Calculated properties

We ran optB88-vdW on cubic magnesium germanide (biaxial ε∥ = +1%, (111) plane) and found that its strain energy is 1.588 meV per atom and its mean in-plane stress (negative in compression) is 1.153 GPa.